Simulation summary

formula & system & theory & remark & O K-edge onset energy (σ = 0.25 Mb) [eV] & O K-edge XAS centroid (528–548 eV) [eV] & O K-edge NEXAFS peak position (1st of 2) [eV] & hν at the 2nd of 2 O K-edge absorption maxima [eV] \\
\hline
amorphous InGaZnO4 (cooled at 270 K/ps) & O atom (neighbours Ga at 1.82 Å (which has 4 O), Ga at 1.86 Å (4 O), Zn at 1.98 Å (5 O); 3.28 Å from the defect) at an O vacancy (charge 0; the missing O was bonded to 2 In and 2 Zn; nearest metals In at 1.4 Å, Zn at 2.0 Å, Zn at 2.0 Å, Zn at 3.3 Å and Ga at 3.3 Å), 1 eV broadening, energy scale calibrated to ZnO's measured peak & LAK with a full core hole on r2SCAN geometries & such values missed their lab check; a learned potential made the glass; the structure isn't a minimum in HSE06; includes a lasting rearrangement of the glass & 532.56 & 538.81 & 535.1 & 537.5 \\